Computed values

| Compound | Space group | Case | Method | Remark | Result |
|---|---|---|---|---|---|
| clean Rh(111) surface | - | C atom (in CH3; bonded to 3 H, and to 2 Rh of the surface) of reacted GaMe3 (split into CH3Ga (on Rh) and 2 × CH3 (on Rh)), coverage 1.01 × 10¹⁴ cm⁻² | PBEsol ΔSCF on r2SCAN+rVV10 geometries | not checked against measurements; other products may be lower | C 1s binding energy shift with respect to C bound to 3 H and one Ga in gaseous trimethylgallium after addition of the adsorbate-free substrate's work function -0.49 eV |
| reaction COOH* → CO* + OH* on Si-terminated IrSi(011) (axes b < a < c) | - | - | r2SCAN+rVV10//rev-vdW-DF2 | the same calculation in rev-vdW-DF2 missed its lab check; the saddle is mainly another motion than the bond's breaking | energy barrier for the surface reaction from the adsorbed initial state 1.14 eV |
| dissociation of adsorbed BHOC(CH<sub>3</sub>)(CHC(CH<sub>3</sub>)(O)) into acac* and BH* on Ir(111) | - | acac: acetylacetonate | r2SCAN+rVV10//rev-vdW-DF2 | the same calculation in rev-vdW-DF2 missed its lab check | energy barrier for the surface reaction from the adsorbed initial state 0.69 eV |
| 4H-SiC | P63mc | Sc on Si's site, 4H polytype, quasi-cubic (k) Si site, charge -1 | HSE06 hybrid DFT | from a small supercell, whose images affect the defect strongly | on-site IFC of Sc (softest axis) 17.9 eV/Å²; on-site force constant of Sc along the intermediate principal axis 22.3 eV/Å²; on-site spring constant k<sub>max</sub> of scandium in the direction of greatest stiffness 22.3 eV/Å² |